DFT results

In2GaAlO6 [R3] | PBE | V/N: 11 Å³ per atom
As1 Sb1 Se2 Te1 [R3m, #160] | GW (G₀W₀@PBEsol) (remark: doubtful: the k-points may have missed a band edge, or a crossing of bands) | theoretical electronic band gap: 0.4 eV